formula, symmetry, case, functional, remark, maximum binding energy among the configurations examined (attraction positive) [eV]
cubic Cu, Fm-3m, "Ta_Cu + C_i defect complex, 108 atoms in the defect-free supercell", RPBE on rescaled r2SCAN geometries, not checked against measurements, 0.978